Q: What does r2SCAN+rVV10 shifted to the HSE06 gap give for orthorhombic CsZnO [No. 71]?
A: The calculated onset above band gap is 0.01 eV, the onset of direct absorption at 10 per μm is 3.73 eV, the direct absorption at 589 nm is 4.7 per μm and the efficiency of an ideal solar cell 0.5 μm thick by direct absorption is 25.1 %.

Q: What does r2SCAN shifted to the HSE06 gap give for tetragonal CuSnSbO6 [No. 102]?
A: The calculated onset above band gap is 0.25 eV, the onset of direct absorption at 10 per μm is 2.69 eV, the direct absorption at 589 nm is 0.00 per μm and the efficiency of an ideal solar cell 0.5 μm thick by direct absorption is 11.4 %.